According to PBEsol, the (100) surface of MoRh4Pt4 (space group I4/mmm) (16.3 Å film) has an electronic density of states near the Fermi level (within about 0.2 eV) of 1.175 states/eV per atom. At the PBEsol level, the (001) surface of YNiAl3 (space group Pnma) (15.8 Å film) shows an electronic density of states near the Fermi level (within about 0.2 eV) of 0.443 states/eV per atom. According to vdW-DF2, a (010)-oriented orthorhombic Ti$_{6}$WAl$_{5}$ surface (space group Cmmm) (6.2 Å film) has an electronic density of states near the Fermi level (within about 0.2 eV) of 1.451 states/eV per atom. According to HSE06, a (010)-oriented monoclinic Zr$_{2}$Ti$_{3}$Si$_{4}$ surface (space group P2$_{1}$/c) (6.8 Å film) has an electronic density of states near the Fermi level (within about 0.2 eV) of 0.538 states/eV per atom. At the HSE06 level, monoclinic MnPSe$_{4}$ (space group C2/m) shows an electronic density of states near the Fermi level (within about 0.2 eV) of 0.260 states/eV per atom, a spin polarization around the Fermi energy of -4.45 % and a largest local spin magnetic moment μ$_{spin}$ of 3.545 Bohr magnetons. At the r2SCAN+SOC level, tetragonal Mg$_{4}$TiPt$_{5}$ (space group P4/mmm) shows an electronic density of states near the Fermi level (within about 0.2 eV) of 0.440 states/eV per atom. At the HSE12 level, CaPt2AlSi (space group P4/nmm) shows an electronic density of states near the Fermi level (within about 0.2 eV) of 0.436 states/eV per atom. At the LDA level, orthorhombic Ag$_{2}$CuAl$_{2}$ (space group Imm2) shows an electronic density of states near the Fermi level (within about 0.2 eV) of 0.296 states/eV per atom. According to MS-B86bl, the (11-20) surface of Nb4B2SnS (space group P-6m2) (8.2 Å film) has an electronic density of states near the Fermi level (within about 0.2 eV) of 0.581 states/eV per atom. At the r2SCAN+D3(BJ)-ATM level, a (0001)-oriented hexagonal Mg$_{4}$Zn$_{3}$ surface (space group P6$_{3}$/m) (4.6 Å film) (remark: doubtful: the k-mesh, or the interpolation on it, may be too coarse) shows an electronic density of states near the Fermi level (within about 0.2 eV) of 0.250 states/eV per atom. At the r2SCAN+SOC level, a (110)-oriented cubic MgLaAgIn surface (space group F$\bar{4}$3m) (10.3 Å film) (remark: doubtful) shows an electronic density of states near the Fermi level (within about 0.2 eV) of 0.602 states/eV per atom. According to r²SCAN, a (110)-oriented orthorhombic Ta$_{2}$MoN$_{3}$ surface (space group Pmc2$_{1}$) (8.2 Å film) has an electronic density of states near the Fermi level (within about 0.2 eV) of 0.358 states/eV per atom. According to r2SCAN+rVV10, a (101)-oriented tetragonal La$_{3}$Cu$_{4}$P$_{4}$O$_{2}$ surface (space group I4/mmm) (11.8 Å film) has an electronic density of states near the Fermi level (within about 0.2 eV) of 0.296 states/eV per atom. At the PBEsol level, monoclinic Ca$_{2}$Bi$_{3}$ (space group C2/m) shows an electronic density of states near the Fermi level (within about 0.2 eV) of 0.468 states/eV per atom, a G$_{Hill}$ of 12.64 GPa, an E$_{Hill}$ of 34.44 GPa, a Poisson's ratio ν$_{H}$ in the Hill approximation of 0.362, an aggregate compressional wave velocity V$_{P}$ of 2.793 km s⁻¹ and an isotropic aggregate V$_{S}$ of 1.299 km s⁻¹. At the r²SCAN level, a (100)-oriented tetragonal BaMgAgGe$_{2}$ surface (space group I$\bar{4}$m2) (9.0 Å film) shows an electronic density of states near the Fermi level (within about 0.2 eV) of 0.407 states/eV per atom. According to HSE12s, a (101)-oriented tetragonal ZrNb$_{4}$Mn$_{5}$ surface (space group P4/mmm) (11.9 Å film) has an electronic density of states near the Fermi level (within about 0.2 eV) of 0.499 states/eV per atom, a spin polarization around the Fermi energy of -5.58 % and a largest local spin magnetic moment μ$_{spin}$ of 4.352 Bohr magnetons. According to r²SCAN, a (010)-oriented monoclinic Sc$_{6}$As$_{2}$S surface (space group C2/m) (5.6 Å film) has an electronic density of states near the Fermi level (within about 0.2 eV) of 1.022 states/eV per atom. According to HSE06, a (001)-oriented triclinic FeCo$_{4}$Ni$_{7}$ surface (space group P$\bar{1}$) (18.0 Å film) has an electronic density of states near the Fermi level (within about 0.2 eV) of 0.207 states/eV per atom, a spin polarization around the Fermi energy of 16.35 % and a largest local spin magnetic moment μ$_{spin}$ of 3.377 Bohr magnetons. According to HSE06, tetragonal TiPt$_{2}$Al (space group P4/mmm) has an electronic density of states near the Fermi level (within about 0.2 eV) of 0.477 states/eV per atom and a Fermi velocity averaged over the Fermi surface of 4.556 10⁵ m/s. According to HISS, trigonal Rh$_{2}$Al$_{3}$ (space group P$\bar{3}$m1) has an electronic density of states near the Fermi level (within about 0.2 eV) of 0.475 states/eV per atom. According to r²SCAN, a (10$\bar{1}$0)-oriented hexagonal Ti$_{3}$Ni$_{3}$GeSi$_{2}$ surface (space group P$\bar{6}$2m) (5.3 Å film) has an electronic density of states near the Fermi level (within about 0.2 eV) of 1.029 states/eV per atom. At the r²SCAN level, the (11-20) surface of Pt3Ni4 (space group R-3m) (6.6 Å film) shows an electronic density of states near the Fermi level (within about 0.2 eV) of 0.949 states/eV per atom, a spin polarization around the Fermi energy of -38.67 % and a largest local spin magnetic moment μ$_{spin}$ of 1.158 Bohr magnetons. At the BEEF-vdW level, a (100)-oriented orthorhombic Y$_{2}$Cu$_{2}$Ga surface (space group Immm) (8.2 Å film) shows an electronic density of states near the Fermi level (within about 0.2 eV) of 0.917 states/eV per atom. At the r2SCAN+rVV10 level, the (110) surface of MgMn2Rh3 (space group P4/mmm) (8.5 Å film) shows an electronic density of states near the Fermi level (within about 0.2 eV) of 0.949 states/eV per atom, a spin polarization around the Fermi energy of 36.74 % and a largest local spin magnetic moment μ$_{spin}$ of 4.150 Bohr magnetons. According to optPBE-vdW, the (111) surface of Sc6Al2O (space group Fm-3m) (20.2 Å film) has an electronic density of states near the Fermi level (within about 0.2 eV) of 1.141 states/eV per atom. According to PBEsol, a (100)-oriented tetragonal SnTe$_{3}$ surface (space group P4/nmm) (8.8 Å film) (remark: doubtful) has an electronic density of states near the Fermi level (within about 0.2 eV) of 0.405 states/eV per atom. At the r²SCAN level, tetragonal Pd$_{4}$Cu (space group I4/mmm) shows an electronic density of states near the Fermi level (within about 0.2 eV) of 1.560 states/eV per atom. At the LDA level, tetragonal Hf$_{2}$Sn (space group I4/mcm) (remark: doubtful) shows an electronic density of states near the Fermi level (within about 0.2 eV) of 0.371 states/eV per atom. At the r²SCAN level, a (110) film of LaYAgCu (about 8 Å thick, with Zn for the outermost Ag) shows an electronic density of states near the Fermi level (within about 0.2 eV) of 0.923 states/eV per atom. At the HSE06 level, a (11$\bar{2}$0)-oriented rhombohedral CoAg$_{2}$Cu surface (space group R3m) (8.1 Å film) shows an electronic density of states near the Fermi level (within about 0.2 eV) of 0.291 states/eV per atom, a spin polarization around the Fermi energy of -14.49 % and a largest local spin magnetic moment μ$_{spin}$ of 2.074 Bohr magnetons. According to HSEsol, tetragonal SrLa$_{4}$Te$_{5}$ (space group I4/mmm) has an electronic density of states near the Fermi level (within about 0.2 eV) of 0.485 states/eV per atom. According to HSE06, a (10$\bar{1}$0)-oriented trigonal Ni$_{2}$InGa$_{2}$ surface (space group P$\bar{3}$m1) (11.0 Å film) has an electronic density of states near the Fermi level (within about 0.2 eV) of 0.332 states/eV per atom.